At the r²SCAN+rVV10 level, a-C<sub>56</sub>B<sub>35</sub>H<sub>9</sub> (ρ = 2.450 g/cm³) (remark: a learned potential made the glass; this method failed its lab check; its conductivities tend to be low) shows a harmonic (Allen-Feldman) thermal conductivity at 100 K of 0.438 W/mK, a harmonic (Allen-Feldman) thermal conductivity at 150 K of 0.805 W/mK, a harmonic (Allen-Feldman) thermal conductivity at 200 K of 1.16 W/mK, a harmonic (Allen-Feldman) thermal conductivity at 250 K of 1.48 W/mK, a harmonic (Allen-Feldman) thermal conductivity at 400 K of 2.11 W/mK and a harmonic (Allen-Feldman) thermal conductivity at 500 K of 2.35 W/mK.
At the r²SCAN+rVV10 level, amorphous Ge25Si6Te41Se28 (remark: a learned potential made the glass) shows a mass density (ρ) of 4.803 g/cm^3, a Young's modulus of elasticity of 19.929 GPa, an average number of nearest neighbors per atom of 2.643, an average bond length of 2.530 Å and a formation energy E<sub>f</sub> of -0.080 eV per atom.
According to r²SCAN with HSE06's shift, a-Ge<sub>27</sub>In<sub>19</sub>Te<sub>54</sub> (remark: a learned potential made the glass; this method failed a lab check: Tauc gap, between like materials) has a calculated Tauc optical gap of 0.512 eV.
According to r²SCAN+rVV10, amorphous 53.6La<sub>2</sub>O<sub>3</sub>–28.2Al<sub>2</sub>O<sub>3</sub>–18.2HfO<sub>2</sub> (mol%) (remark: a learned potential made the glass; this method failed its lab check; its conductivities tend to be low) has a harmonic (Allen-Feldman) thermal conductivity at 600 K of 0.816 W/mK.
According to r²SCAN with HSE06's shift, a-Sb<sub>43</sub>Ge<sub>22</sub>Te<sub>35</sub> (remark: a learned potential made the glass; this method failed a lab check: Tauc gap, between like materials) has a calculated Tauc optical gap of 0.233 eV.
According to r²SCAN+rVV10, a-Si<sub>54</sub>N<sub>46</sub> (ρ = 2.385 g/cm³) (remark: a learned potential made the glass) has a Young's modulus of elasticity of 157.047 GPa, an average bond length of 1.888 Å, a formation energy E<sub>f</sub> of -0.713 eV per atom and a pressure of -5.470 GPa.
At the DFT (r2SCAN) level, amorphous Zr73Ta20Fe7 (remark: a learned potential made the glass; some cells are partly ordered; this method failed its lab check) shows a phonon contribution to the thermal conductivity at 300 K of 0.53 W/mK.
At the hybrid DFT (HSE06) level, substitutional platinum on the gallium site in a-Ga<sub>40</sub>O<sub>60</sub> (site-averaged) (remark: this method failed its lab check; a learned potential made the glass; often metastable) shows a (−/2−) charge transition level above the VBM of 4.34 eV, a (−/2−) charge transition level below the CBM of -0.59 eV, a (2−/3−) charge transition level above the VBM of 3.82 eV, a (2−/3−) charge transition level below the CBM of -0.07 eV, a (−/3−) charge transition level above the VBM of 4.08 eV and a (−/3−) charge transition level below the CBM of -0.33 eV.